CuF3 (space group C2/m) by SOGGA11-X (remark: doubtful: the result may have an error that comes from the set-up or the analysis) => median photon energy of the optical transitions 8.771 eV
Cd3S2Se (space group P63mc), at 2 GPa by TM => median photon energy of the optical transitions 5.517 eV
wadsleyite (Mg₂SiO₄) (space group No. 74), P = 5 GPa by r2SCAN meta-GGA => median photon energy of the optical transitions 13.78 eV
CuHg₂AlTe₄ (space group No. 31), uniaxially strained by -3% along [100] by DFT (PBEsol) => median photon energy of the optical transitions 3.171 eV, strain energy 4.580 meV atom⁻¹, σ_uniaxial (tensile > 0) -1.592 GPa
Na₂CdBr₄ (space group No. 65), uniaxially strained by -2.25% along [001] by rSCAN => median photon energy of the optical transitions 8.813 eV, strain energy 1.965 meV atom⁻¹, σ_uniaxial (tensile > 0) -0.931 GPa
Ga₂SiSe (space group No. 122), sheared by +4.5% between the [100] and [001] axes by DFT (PBEsol) => median photon energy of the optical transitions 3.338 eV, strain energy 6.304 meV atom⁻¹, shear stress 1.956 GPa
MgAsP (space group No. 21), sheared by +1.5% between the [001] and [010] axes by DFT (PBEsol) => median photon energy of the optical transitions 3.653 eV, strain energy 0.409 meV atom⁻¹, shear stress 0.389 GPa
Pb2Sn2STe3 (space group P4mm) by DFT-LDA => median photon energy of the optical transitions 1.729 eV
MgAl₂O₄ spinel (space group No. 227), uniaxially strained by +1.5% along [111] by r2SCAN+D3(BJ) => median photon energy of the optical transitions 13.89 eV, strain energy 2.355 meV atom⁻¹, σ_uniaxial (tensile > 0) 5.676 GPa
MgGeAs₂ (space group No. 122) by LAK => median photon energy of the optical transitions 4.222 eV
CdAs₂ (space group No. 98) by mBEEF => median photon energy of the optical transitions 3.345 eV
CaTiP₂O₈ (space group No. 12) by mTASK => median photon energy of the optical transitions 11.84 eV
BaZrO₃ (space group No. 140), sheared by +6.75% between the [100] and [001] axes by DFT (PBEsol) => median photon energy of the optical transitions 8.101 eV, strain energy 16.64 meV atom⁻¹, shear stress 5.615 GPa
Li₂CuSbS₄ (space group No. 7), (001)-plane biaxial strain: -1% by r2SCAN meta-GGA => median photon energy of the optical transitions 5.215 eV, strain energy 1.023 meV atom⁻¹, average in-plane normal stress (+ tensile, − compressive) -1.245 GPa
Cu₂ZnSiTe₄ (space group No. 40) by HSE06 hybrid DFT => median photon energy of the optical transitions 4.396 eV
WSCl₄ (space group No. 2) by r2SCAN+D3(BJ) => median photon energy of the optical transitions 4.996 eV
anatase TiO₂ (space group No. 141), uniaxial ε_[100] = -1.5%, ε⊥ = 0 by HSE06+BSE => median photon energy of the optical transitions 5.971 eV
reidite (ZrSiO4) (space group I41/a), at 8 GPa by DFT (PBEsol) => median photon energy of the optical transitions 9.422 eV
Rb₂Ga₂As₂O (space group No. 12) by HSE06+BSE => median photon energy of the optical transitions 4.267 eV
Sn₄PbCdSe₆ (space group No. 12) by MS-B86bl => median photon energy of the optical transitions 2.007 eV
CaHF (space group P4222) by HSE06 hybrid DFT => median photon energy of the optical transitions 10.63 eV, energy per atom referenced to the F-43m atomic arrangement -8.932 meV atom⁻¹
Pb₂HgO₂Cl₂ (space group No. 12), (010)-plane biaxial strain: -1.2% by rev-vdW-DF2 => median photon energy of the optical transitions 5.893 eV, strain energy 1.155 meV atom⁻¹, average in-plane normal stress (+ tensile, − compressive) -0.572 GPa
Lu₂S₃ (space group No. 70) by DFT (PBEsol) => median photon energy of the optical transitions 5.424 eV
tetragonal BaTiO3 (space group P4mm), +3.6% shear strain between [100] and [001] by r2SCAN meta-GGA => median photon energy of the optical transitions 7.118 eV, strain energy 4.815 meV atom⁻¹, shear stress 3.814 GPa
SrAl2O4 (space group P21), -0.5% biaxial strain in the (010) plane by TM => median photon energy of the optical transitions 10.65 eV
CdHfF6 (space group P4/mmm), P4/mmm order with 67% unlike pairs by r2SCANh => median photon energy of the optical transitions 13.91 eV
SiO₂ (space group No. 182), uniaxially strained by -1.6% along [11-20] by HSE06+BSE => median photon energy of the optical transitions 11.32 eV
TlYbF₃ (space group No. 221), with the lattice vectors of CsYbF₃ by DFT (PBEsol) (remark: 4f levels left out) => median photon energy of the optical transitions 7.671 eV
Ba₂BiTaO₆ (space group No. 148), P = 4 GPa by r2SCAN meta-GGA => median photon energy of the optical transitions 7.320 eV
YLuN₂ (space group No. 164), P = 16 GPa by MS1 => median photon energy of the optical transitions 2.831 eV
Pb₆S₂SeTe₃ (space group No. 12), (001) in-plane biaxial strain of +1.5%, no out-of-plane cell relaxation by DFT (PBEsol) => median photon energy of the optical transitions 2.157 eV, strain energy 4.487 meV atom⁻¹, average in-plane normal stress (+ tensile, − compressive) 1.592 GPa
MgTe (space group No. 136), uniaxially strained by -1% along [100] by DFT (PBEsol) => median photon energy of the optical transitions 4.905 eV, strain energy 0.035 meV atom⁻¹, σ_uniaxial (tensile > 0) -0.037 GPa